We ran RPBE//rev-vdW-DF2 on surface decomposition of Al(C2H5)F2* to Al(C2H5)F* + F* on the Al termination of RuAl(100) (remark: this method puts whole depositions too far uphill) and found that its energy change of the surface reaction, each species adsorbed on its own is 0.66 eV.